Simulation summary

Task: estimate the RPBE on rescaled r²SCAN geometries result for the defect pair of copper and off-center fluorine, each replacing one molybdenum atom, in Mo (Im-3m, No. 229) (cell with 108 lattice sites, actual separation 3.72 Å, nominal site separation 4.46 Å, 3 bridging host atoms, F 5-fold coordinated to Mo) (remark: the same calculation in r2SCAN missed its lab check on indium's pairs in Cu and Ag; may include binding to the vacancy beside F; the interaction reaches far, so further shells and periodic images may matter).
Answer: binding energy (positive if they attract) 0.069 eV